Calculated properties

trigonal HfV8W3 intermetallic (P3m1, no. 156) / mBEEF / density of states within about 0.4 eV of the Fermi level 0.714 states/eV per atom
tetragonal calcium iridium copper nitride (Ca2IrCuN) (P4/mmm, no. 123), Ru_Ir defect, 1 in 6 / DFT (r2SCAN) / density of states within about 0.4 eV of the Fermi level 0.365 states/eV per atom
Ta2W5 (R-3m), Hf substituting for W (next to 4 Ta and 4 W), 1 in 20 / DFT (r2SCAN) / density of states within about 0.4 eV of the Fermi level 0.484 states/eV per atom
orthorhombic CoPt2Ni intermetallic (Pmm2, no. 25) / r2SCAN+rVV10 / density of states within about 0.4 eV of the Fermi level 0.922 states/eV per atom / spin polarisation near the Fermi level -62.82 % / largest spin moment on one atom 2.185 μB
NbCo2Al3 (P4/mmm), Zn substituting for Al (8-fold site), 1 in 12 / DFT (LDA) / density of states within about 0.4 eV of the Fermi level 0.512 states/eV per atom
InGa7N7As (Pm), neutral N vacancy (site 6 of 7), 32-atom cell / DFT-PBEsol / density of states within about 0.4 eV of the Fermi level 0.084 states/eV per atom
trigonal Mg6Ag2Ga intermetallic (P-3m1, no. 164), neutral v_Ag defect, 36-atom cell / DFT (LDA) / density of states within about 0.4 eV of the Fermi level 0.297 states/eV per atom
rock-salt InP (Fm-3m), W substituting for In, 1 in 16 / DFT-PBEsol / density of states within about 0.4 eV of the Fermi level 0.402 states/eV per atom